Computed values

According to r²SCAN+rVV10, Ti2Re2S3Te5 (P3m1) has a calculated band gap of 0.00 eV. At the PBEsol level, Cr2B3 (Cmcm) (under uniaxial strain of -0.5% in the [010] direction) shows a calculated band gap of 0.00 eV.